Nb2NiRu [P4/mmm, tetragonal], superlattice with 1/1 periodicity
functional: LDA
theoretical VBM–CBM gap: 0.00 eV

Au3HfRhTi [P4mm, tetragonal], superlattice with 1/1 periodicity
functional: rMS-RPBEl
formation energy per atom: -0.69 eV/atom

LaYOs4 [Pmma], 2 + 2 superlattice
functional: PET-MAD-S 1.6 (machine-learned potential)
Voigt–Reuss–Hill shear modulus: 43.07 GPa
Young's modulus (Voigt–Reuss–Hill average): 118.3 GPa
Hill-averaged Poisson ratio: 0.374
longitudinal sound velocity vl (polycrystalline): 3.813 km/s
vt (polycrystal): 1.712 km/s
Debye characteristic temperature from elastic data: 216.9 K

Br4Li2Mn [Cmmm, orthorhombic]
functional: HSE06
largest local magnetic moment (spin contribution): 4.631 μB

BaAg2ZnSi [Imm2]
functional: PBEsol
mean atomic volume: 21.8 Å3/atom

BaCaAg [Cmcm]
functional: PBEsol
mean atomic volume: 34.9 Å3/atom

tetragonal NbO4Y [I41/a, tetragonal]
functional: PBEsol
remark: doubtful: two programs disagree under PBEsol
imaginary refractive index (193 nm): 1.011

AgAu [Pmma, orthorhombic], superlattice with 3/3 periodicity
functional: EAM (force field)
Voigt–Reuss–Hill shear modulus: 30.72 GPa
Young's modulus (Voigt–Reuss–Hill average): 84.90 GPa
Hill-averaged Poisson ratio: 0.382
longitudinal sound velocity vl (polycrystalline): 3.288 km/s
vt (polycrystal): 1.437 km/s
Debye characteristic temperature from elastic data: 187.8 K